cadmium telluride, P dopant on a Te site, charge -1, Td symmetry, local vibrational mode: the only one, 3-fold degenerate by PBEsol at r2SCAN's lattice → vibrational wavenumber in the harmonic approximation using a cell with 64 sites and a single k point 293 cm⁻¹
α-cristobalite SiO2(101) with 4.9 single silanols per nm², band of the Si-O stretch of OH bonded to Hf and Si (mixed with the torsion of OH bonded to Si; 2 modes per cell) at the reacting site before the step Hf-O-H* + TiCl4 → Hf-O-TiCl3* + HCl (earlier: HfCl4 binds at O-H and loses Cl as HCl, then H2O replaces the grafted group's Cl with OH, releasing HCl (three times)), 1.6 nm² cell by rev-vdW-DF2 (remark: such values missed their lab check in r2SCAN+rVV10) → intensity-weighted band center in the harmonic approximation 821 cm⁻¹
uncovered (0001) face of ruthenium, band of the rock of CH3 bonded to N (mixed with the antisymmetric N-C stretch of CH3 bonded to N; the 3rd highest in wavenumber of 3 such; 2 modes per cell) at the reacting site before the step NMe2* → MeN=CH2* + H* (earlier: NMe2 is adsorbed alone), 1.0 nm² cell by rev-vdW-DF2 (remark: such values missed their lab check in r2SCAN+rVV10) → intensity-weighted band center in the harmonic approximation 1021 cm⁻¹
hydroxylated α-Al2O3(0001), with 15.3 bridging OH per nm², band of the bend of CH bonded to two C (the 9th highest in wavenumber of 9 such; one mode per cell) at the reacting site after the step O-H* + SiPh(OMe)3 → O-SiPh(OMe)2* + MeOH, 1.4 nm² cell by GGA-PBEsol (remark: such values missed their lab check in r2SCAN+rVV10; the product may have lower forms) → vibrational frequency in the harmonic approximation 692 cm⁻¹